- GaInP2 in P3m1, neutral antisite P on the In sublattice (PIn), 36-atom supercell, referenced to the pure elements: PET-OMat-S+D3(BJ) (machine-learned potential) defect formation energy 1.61 eV
- MgCaLi4Si2 in R3m, neutral Mg vacancy (VMg), 32-atom supercell, referenced to the pure elements: PBE+D3(BJ) (remark: doubtful: it includes the strain energy of another functional's geometry) defect formation energy 0.44 eV